Simulation summary

Task: estimate the r2SCAN result for CeFe2Si2 (I4/mmm, tetragonal).
Answer: unscreened plasma energy of free electrons 2.04 eV, least unscreened plasma energy over polarisations 1.91 eV, lowest plasmon 15.88 eV, sunlight absorbed by an opaque piece 46 %, daylight through a 10 nm film 29 % and width of hyperbolic range 0.00 eV

Task: estimate the r2SCAN result for Y3Co2Si7 (Cmmm).
Answer: interband ε2 (0.5 eV) 48, interband ε2 (0.75 eV) 32, interband ε2 (1 eV) 21, interband ε2 (1.25 eV) 21, interband ε2 (1.5 eV) 20 and interband ε2 (2 eV) 27